Calculated properties

r²SCAN+rVV10 gives a full inhibitor layer of chlorotrimethylsilane (bound by SiMe3Cl + H* → SiC3H9* + HCl) on amorphous SiO₂ film surface with an areal OH density of 4.1/nm² (1.45 nm² cell, 2.8 molecules per nm²) (remark: one patch of a glass that a learned potential made; the slab has a lower form; this layer may not form) a mean interatomic distance of the Si-O bonds to the surface of 1.67 angstrom, an average total Bader charge of the largest chemisorbed fragment of a molecule of 0.87 e and a difference in cell dipole moment, inhibited minus uninhibited surface (positive if its positive end points outward) of 0.54 e Å.